DFT results

With ωB97X-D3(BJ), we obtain for the transition state of the gas-phase protolysis WCl5 + H2O2 → W(OOH)Cl4 + HCl (doublet path) a W-Cl distance (breaking bond) of 2.61 Å, a W-Cl Mayer bond order (breaking bond) of 0.50, a H-O distance (breaking bond) of 1.39 Å, a H-O Mayer bond order (breaking bond) of 0.24, a W-O distance (forming bond) of 2.00 Å and a W-O Mayer bond order (forming bond) of 0.87.